## Ge$_4$SSe$_3$ (P$\bar{1}$), Mn at an interstitial site, ordered alloy
DD-RSH-CAM results
remark: this charge state isn't settled
nearest-neighbor Mn-S distance (charge state +2): 2.40 Å
nearest-neighbor Mn-S distance (charge state 0): 2.34 Å